{"formula": "AlN", "case": "C_N-Zr_Al associate, charge +1, spin 1/2, about C3v symmetry, nucleus: Al with 3 N at 1.87 to 1.89 Å and 1 C at 1.97 Å, 1.97 Å from the atom with the most spin, mean of 3 alike", "xc": "r²SCAN on HSE06 geometries", "remark": "the isotropic part lacks core polarization", "²⁷Al Fermi contact coupling A_iso [MHz]": -24.5, "b(²⁷Al) = (A∥ − A_iso)/2 [MHz]": 1.37}